| Crystal | Symmetry | Case | Functional | Result |
|---|---|---|---|---|
| RuRhAgAl | F-43m | - | DFT-PBE | DOS near EF (about ±0.4 eV) 1.120 states/eV per atom |
| KYS2 | R-3m | (11-20) surface, 4.1 Å film | r2SCAN+D3(BJ) | E_vac − E_VBM 5.56 eV |
| Mo5As4 | I4/m | (110)-oriented surface, 6.8 Å film | DFT-PBEsol | work function φ 4.27 eV |
| Ca2N | R-3m | (11-20) surface, 10.7 Å film | DFT-PBEsol | mean nearest-neighbour (NN) spacing 2.271 Å; slab thickness d between the centres of the outermost atoms 8.883 Å; minimum distance between any two atoms 2.174 Å |
| Co2PdNi2 | I4mm | (110)-oriented surface, 3.5 Å film | DFT (LDA) | mean nearest-neighbour (NN) spacing 2.321 Å; slab thickness d between the centres of the outermost atoms 1.992 Å; minimum distance between any two atoms 2.268 Å |
| Sb4Se3Te3 | Cm | sheet, 1 layer | HSE06@PBE | calculated Eg^dir 1.286 eV |
| IrGa3 | P4_2/mnm | (100)-oriented surface, 16.2 Å film | DFT-PBEsol | DOS near EF (about ±0.2 eV) 0.328 states/eV per atom |
| In5GaAl2P6Sb2 | Fmm2 | - | DFT-PBEsol | mixing enthalpy with respect to Pmm2 Ga3AlP3Sb and Pmm2 In3AlP3Sb 2.455 meV/atom |